With PBEsol, we obtain for a (001)-oriented film of iridium (t ≈ 10 Å, outermost Ir atoms replaced with Co) a WF of 4.49 eV.
With r2SCAN, we obtain for a (010)-oriented surface of titanium vanadium silicide TiVSi4 [Amm2] (3.5 Å thin film) a density of states within about 0.2 eV of the Fermi energy of 0.710 states/eV per atom.
Calculations on intermetallic WMo2 (001) [Fmmm] (6.7 Å thin film) with PBE yield a WF of 4.65 eV.
With PET-MAD-S 1.6 (machine-learned potential), we obtain for CdSe2O5 (001) [C2/c] (7.8 Å thin film) a surface energy per unit area of 0.28 J/m2.
With PBE, we obtain for the (001) surface of rock-salt AgCl [Fm-3m] (14.0 Å film) a computed bandgap energy of 1.02 eV. Experimentally, bulk AgCl (Fm-3m) has a band gap of 3.2 eV (298 K).
With r2SCAN, we obtain for a neutral Bi antisite on the Nb site in lithium niobium bismuth oxide Li2NbBiO6 [R3] (40-atom supercell, elemental reference states) (remark: doubtful: it includes the strain energy of another functional's geometry) a formation enthalpy of 6.94 eV.
Calculations on ordered ZnS0.5Se0.5 [R3m] with PBEsol yield a computed width of the largest electronic gap close to E_F of 1.417 eV and a computed energy separation between the highest filled and lowest empty states of 1.417 eV.
With PBE, we obtain for a 2D form of WTeSe [Pm] (2 layers thick) (remark: doubtful) a density of states within about 0.2 eV of the Fermi energy of 0.143 states/eV per atom.